Calculated properties

* KNa2Cl3 (Immm), (010) surface, 11.8 Å film: r2SCAN+D3(BJ) surface energy 0.23 J/m²
* tetragonal FePtGa2 intermetallic (P4/mmm, #123), (110) face, film 6.3 angstroms in thickness: DFT-PBEsol (remark: doubtful) calculated band gap 0.00 eV
* rhombohedral LiBiO3 (lithium bismuth oxide) (R-3c, #167): DFT-PBE (remark: doubtful: it includes the strain energy of another functional's geometry) formation energy -1.18 eV per atom
* cubic Li3NbTe4 (lithium niobium telluride) (P-43m, #215): HSE06@PBE calculated band gap 2.40 eV